Compound & Case & Functional & Remark & Infrared intensity (per cell, field normal to the surface) [km/mol] \\
\hline
clean 2×1-reconstructed Si(001) surface & band of the torsion of BH2 bonded to Si (one mode per cell) at the reacting site after the step BH3(g) → BH2* + H* (at the two atoms of one dimer (bare Si and bare Si)), 2.4 nm² per periodic cell & r²SCAN+rVV10 & not checked against measurements; this method's intensities are noisy on Si and Ge, and weak ones by twofold or more; the product may have lower forms & 0.1 \\